DFT results

[r2SCAN+rVV10] Bi4S3OCl4 in P3m1: frequency of the lowest Γ-point optical mode (negative values denote imaginary frequencies) = 32.78 cm-1
[rVV10] VO2At in Cmcm, at the lattice parameters of TaO2At: frequency of the lowest Γ-point optical mode (negative values denote imaginary frequencies) = -558.9 cm-1
[r2SCAN] Sn2Pb3Si3 in Cmm2: frequency of the lowest Γ-point optical mode (negative values denote imaginary frequencies) = 16.13 cm-1
[r2SCAN+D3(BJ)] CuPN2 in I-42d, biaxial ε∥ = -0.8%, (110) plane: frequency of the lowest Γ-point optical mode (negative values denote imaginary frequencies) = 118.5 cm-1, average electronic part of the relative permittivity = 6.060, polarization-averaged long-wavelength refractive index = 2.462
[PBEsol] ordered Cd0.25Hg0.75Te in R3m: frequency of the lowest Γ-point optical mode (negative values denote imaginary frequencies) = 18.36 cm-1, in-plane (⊥ c) lattice thermal conductivity at 300 K = 1.820 W m⁻¹ K⁻¹
[PBEsol] Na2NiZnO4 in P2/m, +2.4% strain along the [100] axis, no transverse cell relaxation: frequency of the lowest Γ-point optical mode (negative values denote imaginary frequencies) = 111.9 cm-1
[HSE06] PtNi2Cu3 in P-6m2: frequency of the lowest Γ-point optical mode (negative values denote imaginary frequencies) = 45.34 cm-1
[r2SCAN] Mg2CdO3 in I4/mmm: frequency of the lowest Γ-point optical mode (negative values denote imaginary frequencies) = 139.5 cm-1
[r2SCAN] HgZn3Se3Te in P3m1: frequency of the lowest Γ-point optical mode (negative values denote imaginary frequencies) = 19.92 cm-1
[PBEsol] B2 VRu, biaxial ε∥ = -3%, (111) plane: frequency of the lowest Γ-point optical mode (negative values denote imaginary frequencies) = 94.45 cm-1
[r2SCAN] scheelite CaWO4, under uniaxial strain of +1% in the [001] direction: frequency of the lowest Γ-point optical mode (negative values denote imaginary frequencies) = 82.75 cm-1, average electronic part of the relative permittivity = 3.587, polarization-averaged long-wavelength refractive index = 1.894, refractive index difference ne − no = 0.013 [experiment: unstrained CaWO4 (I41/a): electronic permittivity = 3.5 (single crystal, along c); unstrained CaWO4 (scheelite, I41/a): refractive index = 1.92 (at 589 nm, mean index), size of the birefringence = 0.016 (at 589 nm, natural)]
[PET-OMat-S (machine-learned potential)] Ga3Al2N4P in Cm, biaxial ε∥ = +1%, (010) plane: frequency of the lowest Γ-point optical mode (negative values denote imaginary frequencies) = 109.5 cm-1
[PBEsol] Rb2CdF4 in I4/mmm: frequency of the lowest Γ-point optical mode (negative values denote imaginary frequencies) = 45.72 cm-1
[PBEsol] Cr3Co4Ge2 in P-3m1: frequency of the lowest Γ-point optical mode (negative values denote imaginary frequencies) = 118.8 cm-1
[PET-MAD-S 1.6 (machine-learned potential)] KLiCdS2 in I-4m2: frequency of the lowest Γ-point optical mode (negative values denote imaginary frequencies) = 51.30 cm-1
[Stillinger-Weber (force field)] Cd3HgZn3Te7 in R3m: frequency of the lowest Γ-point optical mode (negative values denote imaginary frequencies) = 19.75 cm-1